Computed values

crystal & space group & case & method & calculated gap between filled and empty levels [eV] \\
\hline
AlPd11Sn4 & Amm2 & close pair & SG4 & 0.000 \\
In2Ga2PSb3 & Cm & neutral P-on-Sb antisite (site 6 of 6), 48-atom cell & HISS & 0.000 \\